| compound | system | method | remark | nearest-neighbour O_ads–Si_surf distance [Å] | maximum O–H bond distance in the adsorbate [Å] |
|---|---|---|---|---|---|
| H2O adsorbed on O-precovered (17.7 nm⁻²) Si-terminated Mo3Si(110) | 1.35 nm² cell | rev-vdW-DF2 | the surface itself rearranges; the layer rearranges into a lower form than its reference; the layer has a lower arrangement that the search missed; may include a further rebuilding of the surface | 1.83 | 1.02 |